{"formula": "TaNbCo4", "sg": "No. 216", "case": "nonmagnetic calculation", "xc": "DFT (PBE)", "remark": "doubtful: it includes the strain energy of another functional's geometry", "ΔE vs. the FM-initialized calculation [meV per Co atom]": 0.35}
{"formula": "SnSi2", "sg": "C2/m", "case": "on the lattice of GeSi2", "xc": "LAK", "D(E) averaged from about 0.4 eV below to about 0.4 eV above EF [states/eV per atom]": 0.086}
{"formula": "Y3In4AlN8", "sg": "C222", "case": "+3% uniaxial strain along [100]", "xc": "DFT (PBEsol)", "V/N [Å3/atom]": 13.0}
{"formula": "α-LiFeO2-type lithium indium oxide", "case": "under biaxial strain of +3.6% in the (001) plane", "xc": "DFT (PBEsol)", "lattice strain Δd/d0 of the (001) planes [%]": -4.562}
{"formula": "NaCsGeF6", "sg": "No. 216", "xc": "PBEsol+D3", "V/N [Å3/atom]": 16.8}
{"formula": "Sr2ZrTaO6", "sg": "No. 123", "xc": "r2SCAN meta-GGA", "formation energy per atom [eV per atom]": -3.37}
{"formula": "Zn3S2Se", "sg": "Cm", "case": "-2.4% uniaxial strain along [100], other dimensions held", "xc": "r2SCAN meta-GGA", "calculated VBM–CBM gap [eV]": 2.46}
{"formula": "NiBi2PbO6", "sg": "No. 146", "xc": "PBE+U", "net spin moment [μ_B/atom]": 0.20}